With rSCAN, we obtain for Nb2RhTa3 [P4/mmm] an average DOS within approximately ±0.2 eV of the Fermi level of 0.805 states/eV per atom. Calculations on AuCu5 [Pmmn] with r2SCAN yield an average volume per atom of 13 Å^3/atom.